Computed values

According to DFT-HSE06, two hydrogen atoms substituting for one oxygen atom in a low-density amorphous InGaZnO4 model (4.75 g/cm³) (remark: a learned potential made the glass; not checked against measurements; a larger cell would probably lower r2SCAN's barrier at some sites) has a standard deviation over sites of the lowest single-hop barrier (charge 0, from two H on metals to one H on metal and a hydroxyl) of 0.39 eV.